Calculated properties

orthorhombic Hf₃NbCN₃ (space group Amm2), biaxially strained by -1% in the (001) plane
functional: HSE
theoretical bandgap: 0.0 eV

wurtzite ZnO
functional: TPSSh
theoretical bandgap: 1.7 eV
experiment: band gap = 3.2 eV (bulk)

trigonal CuSc₂AlO₅ (space group P3m1)
functional: B3LYP
theoretical bandgap: 1.9 eV

MgCu2TiTe4 (space group I-4)
functional: PBEsol+SOC
theoretical bandgap: 0.5 eV

trigonal CoNi₃Sn₂ (space group P-3m1), biaxially strained by -3.6% in the (0001) plane
functional: HSE
theoretical bandgap: 0.0 eV

monoclinic Lu₆As₃Sb₂Bi (space group C2/m)
functional: BEEF-vdW
theoretical bandgap: 0.0 eV

MgHg3S2Se2 (space group R3m), -2% biaxial strain in the (0001) plane
functional: HSE
theoretical bandgap: 0.5 eV

tetragonal CaAgBi (space group P4/nmm)
functional: HSE03
theoretical bandgap: 0.0 eV